When SrMg5N2Sb2 (I4/mmm) is calculated with r²SCAN, the atomic volume is 18.3 A^3/atom.